DFT results

Q: What does DFT-HSE06 give for a regular Ge-Ge bond with added 2 F near the interface of nitrided GeO2 on Ge(001) (1.1 Å into the Ge from interface 2) (remark: one site in one model; this method missed its lab check)?
A: The isotropic Ge-73 hyperfine coupling of the atom with the most spin (charge state +1) is -55.5 MHz.